DFT results

palladium tin telluride (PdSnTe₄) (space group P2/m) by r2SCAN+rVV10 → formation energy -0.2 eV atom⁻¹
thallium hafnium selenide (Tl₂HfSe₃) (space group P2₁/m), (100) surface plane, Tl-terminated, with Se beneath, from the bulk band edges by hybrid DFT (HSE06) → ionization potential (IP) 3.8 eV
calcium copper germanide (Ca₂CuGe₂) (space group C2/m), (010) surface plane, Ca₂CuGe₂-terminated, with Ca₂CuGe₂ beneath by DFT (r2SCAN) → E_vac − EF 3.4 eV
ordered ZnSe₀.₇₅S₀.₂₅ (space group R3m) by DFT (r2SCAN) → formation energy -0.9 eV atom⁻¹